Relaxed structures from a DFT study of the etch step *Zr + *OH + HF(g) + H2O(g) → *Zr-F + H2O(g) + H2O(g) (HF turning OH into H2O, with H2O as the proton's relay) on hydroxylated monoclinic ZrO2(-111), with 4.5 bridging OH per nm²

They can include metastable forms and reference structures, such as a clean host or a free molecule. Learned potentials proposed many of the starting structures, and made any amorphous part.

A slab (FH11O77Zr36), relaxed in r2SCAN+rVV10 with the first 45 atoms held:
125
Lattice="11.9703 0 0 -4.9808 11.1149 0 0 0 27.5" pbc="T T F"
H 0.136 2.003 6.001
H 6.455 5.707 6.001
H 0.808 9.414 6
H 7.439 2.711 6.131
H 1.79 6.416 6.131
H -3.862 10.115 6.135
O -0.314 2.757 6.399
O 6.005 6.461 6.4
O 0.357 10.167 6.4
O 7.946 3.331 6.665
O 2.297 7.037 6.664
O -3.355 10.739 6.665
O 10.665 0.424 7.316
O 5.014 4.129 7.315
O -0.636 7.834 7.316
O 4.149 0.677 7.63
O 8.146 0.699 7.563
Zr 9.684 2.355 7.648
O -1.501 4.382 7.631
O 2.496 4.404 7.561
Zr 4.033 6.059 7.648
O -3.155 8.109 7.562
O 4.819 8.087 7.63
Zr -1.617 9.764 7.647
Zr 3.741 2.632 8.046
Zr -1.91 6.337 8.046
Zr 4.411 10.042 8.046
Zr 6.226 0.108 8.101
Zr 0.575 3.813 8.1
Zr 6.894 7.518 8.101
O 1.751 2.014 8.175
O 8.07 5.719 8.178
O 2.42 9.424 8.178
Zr 0.501 0.4 8.405
Zr 6.821 4.106 8.405
Zr 1.17 7.811 8.405
O 5.89 2.14 8.743
O 0.24 5.845 8.743
O 6.559 9.55 8.743
O -0.659 2.231 9.026
O 5.661 5.936 9.027
O 0.01 9.641 9.027
O 8.57 3.07 9.241
O 2.919 6.775 9.241
O -2.731 10.48 9.241
O 3.799 3.031 9.976
O -1.854 6.721 9.992
O 4.472 10.43 9.989
O 6.683 0.191 10.31
O 1.032 3.904 10.309
O 7.357 7.605 10.325
O 0.239 0.311 10.542
O 6.564 4.026 10.547
O 0.916 7.732 10.546
Zr 5.559 2.03 10.837
Zr -0.091 5.742 10.845
Zr 6.229 9.44 10.855
O 4.242 0.458 10.993
O -1.405 4.173 11.005
O 4.915 7.878 11.005
Zr -0.281 2.336 11.14
Zr 6.045 6.046 11.191
Zr 0.385 9.752 11.169
Zr 8.615 3.569 11.269
Zr 2.972 7.27 11.262
Zr -2.68 10.96 11.258
O 9.752 1.735 11.436
O 4.1 5.435 11.445
O -1.558 9.133 11.427
Zr 8.428 0.166 11.577
Zr 2.77 3.869 11.57
Zr -2.88 7.561 11.603
O 1.772 1.874 11.868
O 8.107 5.583 11.904
O 2.449 9.299 11.891
O 7.303 1.988 12.082
O 1.657 5.711 12.106
O -4 9.401 12.122
O 4.483 2.833 12.41
O -1.1 6.59 12.45
O 5.21 10.312 12.454
O -0.194 2.876 13.165
O 6.123 6.614 13.199
O 0.452 10.272 13.196
O 9.009 3.653 13.408
O 3.362 7.391 13.396
O -2.312 11.068 13.391
O 8.12 0.096 13.692
O 2.454 3.764 13.68
O -3.197 7.448 13.714
Zr 1.56 1.774 14.01
O 6.526 3.906 13.975
Zr 2.199 9.215 14.029
Zr 7.855 5.466 14.073
O 0.254 0.212 14.245
Zr 7.715 2.12 14.297
Zr 4.588 3.283 14.334
Zr 2.147 5.812 14.323
O 0.952 7.609 14.261
Zr -3.553 9.493 14.335
Zr -1.039 6.973 14.389
Zr 5.253 10.736 14.394
Zr -1.264 3.555 14.707
O 4.194 5.232 14.8
Zr 4.991 7.293 14.773
O -1.459 8.936 14.794
O 6.484 8.947 14.833
Zr -0.69 10.956 14.785
O 5.825 1.537 14.852
O 9.796 1.613 14.942
O 0.238 5.21 14.859
O 3.324 1.764 15.106
O -2.268 5.421 15.094
O 3.989 9.225 15.118
O 0.433 2.575 15.741
O 6.703 6.272 15.739
O 1.062 10.008 15.761
F 8.117 3.315 15.926
O 3.033 6.876 16.028
O -2.666 10.562 16.019
H 0.949 3.208 16.252
H 1.569 10.62 16.305
H 1.86 0.194 16.424
H 2.582 7.626 16.432
H 6.606 5.643 16.461

A slab (FH11O77Zr36), relaxed in r2SCAN+rVV10 with the first 45 atoms held:
125
Lattice="11.9703 0 0 -4.9808 11.1149 0 0 0 27.5" pbc="T T F"
H 0.136 2.003 6.001
H 6.455 5.707 6.001
H 0.808 9.414 6
H 7.439 2.711 6.131
H 1.79 6.416 6.131
H -3.862 10.115 6.135
O -0.314 2.757 6.399
O 6.005 6.461 6.4
O 0.357 10.167 6.4
O 7.946 3.331 6.665
O 2.297 7.037 6.664
O -3.355 10.739 6.665
O 10.665 0.424 7.316
O 5.014 4.129 7.315
O -0.636 7.834 7.316
O 4.149 0.677 7.63
O 8.146 0.699 7.563
Zr 9.684 2.355 7.648
O -1.501 4.382 7.631
O 2.496 4.404 7.561
Zr 4.033 6.059 7.648
O -3.155 8.109 7.562
O 4.819 8.087 7.63
Zr -1.617 9.764 7.647
Zr 3.741 2.632 8.046
Zr -1.91 6.337 8.046
Zr 4.411 10.042 8.046
Zr 6.226 0.108 8.101
Zr 0.575 3.813 8.1
Zr 6.894 7.518 8.101
O 1.751 2.014 8.175
O 8.07 5.719 8.178
O 2.42 9.424 8.178
Zr 0.501 0.4 8.405
Zr 6.821 4.106 8.405
Zr 1.17 7.811 8.405
O 5.89 2.14 8.743
O 0.24 5.845 8.743
O 6.559 9.55 8.743
O -0.659 2.231 9.026
O 5.661 5.936 9.027
O 0.01 9.641 9.027
O 8.57 3.07 9.241
O 2.919 6.775 9.241
O -2.731 10.48 9.241
O 3.797 3.011 9.989
O -1.854 6.719 9.987
O 4.466 10.422 9.989
O 6.686 0.196 10.32
O 1.036 3.899 10.317
O 7.354 7.605 10.318
O 0.243 0.316 10.545
O 6.562 4.02 10.545
O 0.911 7.725 10.547
Zr 5.562 2.031 10.846
Zr -0.088 5.735 10.844
Zr 6.23 9.44 10.845
O 4.247 0.464 11.014
O -1.405 4.169 11.008
O 4.915 7.874 11.016
Zr -0.284 2.341 11.169
Zr 6.037 6.045 11.171
Zr 0.387 9.75 11.171
Zr 8.619 3.557 11.26
Zr 2.967 7.26 11.265
Zr -2.681 10.964 11.261
O 9.741 1.727 11.418
O 4.092 5.43 11.417
O -1.559 9.136 11.418
Zr 8.425 0.159 11.589
Zr 2.776 3.867 11.586
Zr -2.877 7.57 11.584
O 1.778 1.873 11.89
O 8.095 5.578 11.886
O 2.447 9.284 11.888
O 7.305 1.997 12.115
O 1.651 5.698 12.111
O -4 9.406 12.112
O 4.542 2.882 12.442
O -1.114 6.59 12.435
O 5.215 10.297 12.442
O -0.225 2.834 13.19
O 6.092 6.541 13.198
O 0.445 10.243 13.198
O 9.012 3.664 13.399
O 3.339 7.359 13.398
O -2.31 11.071 13.394
O 8.097 0.048 13.692
O 2.446 3.751 13.686
O -3.208 7.459 13.687
Zr 1.533 1.783 14.015
Zr 7.843 5.489 14.026
Zr 2.196 9.185 14.027
O 6.594 3.88 14.247
O 0.276 0.18 14.28
Zr 7.767 2.083 14.331
Zr 2.106 5.78 14.34
O 0.937 7.582 14.269
Zr -3.533 9.496 14.33
Zr 4.602 3.26 14.382
Zr -1.055 6.962 14.374
Zr 5.274 10.669 14.382
O 9.843 1.515 14.803
Zr -1.356 3.549 14.776
O 0.171 5.185 14.82
O 4.19 5.217 14.793
Zr 4.965 7.242 14.789
O -1.462 8.925 14.786
Zr -0.679 10.948 14.79
O 5.849 1.493 14.873
O 6.513 8.902 14.866
O 3.326 1.754 15.104
O -2.335 5.474 15.123
O 3.994 9.171 15.115
F 0.39 2.578 15.674
O 6.708 6.266 15.764
O 1.062 9.972 15.764
O 8.657 3.144 16.029
O 3.002 6.841 16.03
O -2.63 10.543 16.036
H 7.217 6.883 16.3
H 1.571 10.592 16.297
H 8.208 3.896 16.43
H 2.547 7.587 16.436
H 1.913 0.179 16.451
